PET-MAD-S 1.6 (machine-learned potential) predicts that Ru2Al3 (I4/mmm) (strained +2.25% in shear between [100] and [001]) has a strain energy of 2.628 meV per atom and a shear stress of 2.744 GPa.

GFN1-xTB (tight binding) predicts that In4AlGaN6 (Pm) (+2% [100] uniaxial strain) has a strain energy of 1.931 meV per atom and an applied uniaxial stress (σ > 0 for tension) of 1.884 GPa.